In-Ga-Zn oxide (amorphous, 3:2:1 metal atomic ratio), metal atom (of those within 4 Å) whose 1s level changes most at interstitial H (charge +1) by r2SCAN (remark: such values missed their lab check, which had only other elements; a learned potential made the glass; some sites include a lasting rearrangement of the glass) → site-averaged magnitude of C_Q for ¹¹⁵In (12 sites with In in that position) 257 MHz, smallest absolute ¹¹⁵In quadrupole coupling constant C_Q among 12 sites where the atom is In 108 MHz, max abs(C_Q) for ¹¹⁵In over 12 sites where that atom is In 408 MHz, variability (1 SD) in the magnitude of the ¹¹⁵In QCC (C_Q) across 12 In-occupied sites 94 MHz
indium zinc oxide (amorphous, 5 In per 1 Zn), nearest metal to an H on metal at an O vacancy holding one H (charge +1) by r2SCAN (remark: such values missed their lab check, which had only other elements; a learned potential made the glass; some sites include a lasting rearrangement of the glass) → site-averaged magnitude of C_Q for ¹¹⁵In (14 sites with In in that position) 208 MHz, smallest absolute ¹¹⁵In quadrupole coupling constant C_Q among 14 sites where the atom is In 137 MHz, max abs(C_Q) for ¹¹⁵In over 14 sites where that atom is In 367 MHz, variability (1 SD) in the magnitude of the ¹¹⁵In QCC (C_Q) across 14 In-occupied sites 76 MHz, site-averaged ¹¹⁵In quadrupolar coupling magnitude abs(C_Q) over 7 sites bonded to 4 O and 1 H 223 MHz, site-averaged ¹¹⁵In quadrupolar coupling magnitude abs(C_Q) over 6 sites bonded to 5 O and 1 H 163 MHz
In-Ga-Zn oxide (amorphous, 2:1:1 metal atomic ratio), metal with a share of the trapped electrons at an O vacancy holding one H (charge -1; with two electrons trapped on metals) by r2SCAN (remark: such values missed their lab check, which had only other elements; a learned potential made the glass; most sites may ionize in a larger cell; some sites aren't minima in HSE06; some sites include a lasting rearrangement of the glass; most sites are probably less stable than at charge +1) → site-averaged magnitude of C_Q for ¹¹⁵In (33 sites with In in that position) 262 MHz, smallest absolute ¹¹⁵In quadrupole coupling constant C_Q among 33 sites where the atom is In 152 MHz, max abs(C_Q) for ¹¹⁵In over 33 sites where that atom is In 376 MHz, variability (1 SD) in the magnitude of the ¹¹⁵In QCC (C_Q) across 33 In-occupied sites 63 MHz, ¹¹⁵In NMR quadrupolar coupling magnitude abs(C_Q), averaged over the 8 sites with 3 In–O bonds each 251 MHz, ¹¹⁵In NMR quadrupolar coupling magnitude abs(C_Q), averaged over the 14 sites with 4 In–O bonds each 277 MHz
In-Ga-Zn oxide (amorphous, 5:1:6 metal atomic ratio), metal with a share of the trapped electrons at an O vacancy holding one H (charge -1; with two electrons trapped on metals) by LAK on r2SCAN geometries (remark: such values missed their lab check, which had only other elements; a learned potential made the glass; most sites may ionize in a larger cell; some sites aren't minima in HSE06; some sites include a lasting rearrangement of the glass; most sites are probably less stable than at charge +1) → ¹¹⁵In NMR quadrupolar coupling magnitude abs(C_Q), averaged over the 11 sites with 4 In–O bonds each 243 MHz
amorphous In-Ga-Zn oxide (In:Ga:Zn = 2:1:2), metal with a share of the trapped electrons at an O vacancy holding one H (charge -1; with two electrons trapped on metals) by HSE06 on r2SCAN geometries (remark: such values missed their lab check, which had only other elements; a learned potential made the glass; most sites may ionize in a larger cell; some sites aren't minima in HSE06; some sites include a lasting rearrangement of the glass; most sites are probably less stable than at charge +1) → site-averaged ¹¹⁵In quadrupolar coupling magnitude abs(C_Q) over 3 sites bonded to 4 O and 1 H 241 MHz, ¹¹⁵In NMR quadrupolar coupling magnitude abs(C_Q), averaged over the 5 sites with 5 In–O bonds each 261 MHz
In-Ga-Zn oxide (amorphous, 2:3:1 metal atomic ratio), metal with a share of the trapped electrons at an O vacancy (charge 0) by LAK on r2SCAN geometries (remark: such values missed their lab check, which had only other elements; a learned potential made the glass; some sites may ionize in a larger cell; some sites include a lasting rearrangement of the glass) → site-averaged magnitude of C_Q for ¹¹⁵In (26 sites with In in that position) 254 MHz, smallest absolute ¹¹⁵In quadrupole coupling constant C_Q among 26 sites where the atom is In 98 MHz, max abs(C_Q) for ¹¹⁵In over 26 sites where that atom is In 434 MHz, variability (1 SD) in the magnitude of the ¹¹⁵In QCC (C_Q) across 26 In-occupied sites 85 MHz, ¹¹⁵In NMR quadrupolar coupling magnitude abs(C_Q), averaged over the 8 sites with 3 In–O bonds each 309 MHz, ¹¹⁵In NMR quadrupolar coupling magnitude abs(C_Q), averaged over the 13 sites with 4 In–O bonds each 236 MHz
indium zinc oxide (amorphous, 1 In per 2 Zn), metal with a share of the trapped electrons at interstitial H (charge -1; with two electrons trapped on metals) by HSE06 on r2SCAN geometries (remark: such values missed their lab check, which had only other elements; a learned potential made the glass; most sites may ionize in a larger cell; most sites include a lasting rearrangement of the glass; most sites are probably less stable than at charge +1) → ¹¹⁵In NMR quadrupolar coupling magnitude abs(C_Q), averaged over the 4 sites with 5 In–O bonds each 152 MHz
indium zinc oxide (amorphous, 1 In per 5 Zn), metal with a share of the trapped electrons at an O vacancy holding one H (charge -1; with two electrons trapped on metals) by LAK on r2SCAN geometries (remark: such values missed their lab check, which had only other elements; a learned potential made the glass; most sites may ionize in a larger cell; some sites include a lasting rearrangement of the glass; most sites are probably less stable than at charge +1) → site-averaged magnitude of C_Q for ¹¹⁵In (10 sites with In in that position) 297 MHz, smallest absolute ¹¹⁵In quadrupole coupling constant C_Q among 10 sites where the atom is In 132 MHz, max abs(C_Q) for ¹¹⁵In over 10 sites where that atom is In 465 MHz, variability (1 SD) in the magnitude of the ¹¹⁵In QCC (C_Q) across 10 In-occupied sites 102 MHz
indium gallium oxide (amorphous, 2 In per 1 Ga), nearest metal to an H on metal at interstitial H (charge -1) by HSE06 on r2SCAN geometries (remark: such values missed their lab check, which had only other elements; a learned potential made the glass; some sites include a lasting rearrangement of the glass; most sites probably have a lower form) → site-averaged magnitude of C_Q for ¹¹⁵In (21 sites with In in that position) 256 MHz, smallest absolute ¹¹⁵In quadrupole coupling constant C_Q among 21 sites where the atom is In 92 MHz, max abs(C_Q) for ¹¹⁵In over 21 sites where that atom is In 467 MHz, variability (1 SD) in the magnitude of the ¹¹⁵In QCC (C_Q) across 21 In-occupied sites 95 MHz, site-averaged ¹¹⁵In quadrupolar coupling magnitude abs(C_Q) over 4 sites bonded to 4 O and 1 H 233 MHz, site-averaged ¹¹⁵In quadrupolar coupling magnitude abs(C_Q) over 14 sites bonded to 5 O and 1 H 256 MHz